According to r²SCAN on HSE06 geometries, a F-for-O substitution complexed with a Hf-for-Y substitution in bixbyite yttrium oxide (charge -2, spin 1, on the Y site with 6 O at a mean 2.28 Å, about C1 symmetry, nucleus: Y with 6 O at 2.23 to 2.39 Å, 3.8 Å from the atom with the most spin) (remark: hardly checked against measurements for such a metal; the orbital term is left out, and may be large; the isotropic part lacks core polarization) has an isotropic ⁸⁹Y hyperfine coupling a of -10.0 MHz and an axial ⁸⁹Y hyperfine coupling b (A∥ = a + 2b) of -1.54 MHz.
According to DD-PBE0 on HSE06 geometries, Ti on Hf's site next to Y on Hf's site in HfSiO4 [I41/amd] (charge 0, spin 1/2, about C1 symmetry, nucleus: Y with 8 O at 2.20 to 2.43 Å, part of the defect, 2.33 Å from the atom with the most spin) (remark: the isotropic part lacks core polarization) has an isotropic ⁸⁹Y hyperfine coupling a of 1.26 MHz and an axial ⁸⁹Y hyperfine coupling b (A∥ = a + 2b) of -0.49 MHz.
According to DD-PBE0 on HSE06 geometries, Y on Al's site next to a vacancy of O in alpha-Al2O3 [R-3c] (charge -1, spin 1/2, about C1 symmetry, nucleus: Y with 7 O at 2.12 to 2.99 Å, part of the defect and with the most spin) (remark: hardly checked against measurements for such a metal; the orbital term is left out, and may be large; the isotropic part lacks core polarization) has an isotropic ⁸⁹Y hyperfine coupling a of -10.1 MHz and an axial ⁸⁹Y hyperfine coupling b (A∥ = a + 2b) of -8.57 MHz.